Calculations on a (11-20) film of MgCsCl3 (about 7 Å thick (on the ordered crystal's own axes), with H for the outermost Cl) with PBEsol+D3(BJ) yield a calculated band gap of 4.2 eV.

With RPBE, we obtain for Fe incorporated on the Mg sublattice in ZnMgSe2 in P-4m2 (25% Fe) a net spin moment of the cell of 4 μB and a largest spin moment on one atom of 3.217 μB.

With GGA-PBE, we obtain for TiHfPb2O6 in R3m a hole mass (harmonic mean over directions) of 0.702 m_e.

Calculations on the NbTiSi4(110) surface in F222 (4.2 Å film) with rev-vdW-DF2 yield a density of states within about 0.2 eV of the Fermi level of 0.749 states/eV per atom.